Computed values

Crystal  Space group  Case  Functional  Result
WAlO4  Cmmm  -  DFT-PBEsol  DOS near EF (about ±0.4 eV) 0.180 states/eV per atom; energy relative to the P21/c ordering -89.70 meV atom⁻¹
CuCdGe2As4  I-4, No. 82  biaxial ε∥ = +1.2%, (001) plane  DFT-HSE06  theoretical energy gap 0.00 eV
Mg4FeSTe4  I-4, No. 82  -  mBEEF  theoretical energy gap 0.00 eV
La6HfNbBi10  P-31m, No. 162  -  DFT-r2SCAN  DOS near EF (about ±0.4 eV) 0.436 states/eV per atom